DFT results

Task: estimate the RPBE + harmonic transition-state theory on rescaled r²SCAN geometries and vibrations result for B migration by the interstitial mechanism in Mo2C (space group Pbcn) (in the fastest direction, along [001], under 1 bar each of B2H6 and H2, as if the solution stayed dilute and no compound formed) (remark: not checked against measurements; one saddle of the network is mostly a move of host atoms, with an assumed prefactor).
Answer: log10 of the permeability in atoms/(m s) (100 °C) -9.8

Task: estimate the r²SCAN+rVV10 + harmonic transition-state theory on rescaled r²SCAN geometries and vibrations result for migration of the S interstitial in iridium monosilicide (space group Pnma, #62) (sulfur substitutes for and ejects a lattice silicon atom during migration, along [001], where diffusion is fastest, exposed to H2S and H2 at 1 bar each, hypothetical dilute solid solution with no compound formed) (remark: not checked against measurements; one saddle of the network is mostly a move of host atoms, with an assumed prefactor).
Answer: log10 of the permeability in atoms/(m s) (100 °C) -45.4, log10 of the permeability in atoms/(m s) (400 °C) -16.4 and log10 of the permeability in atoms/(m s) (800 °C) -2.9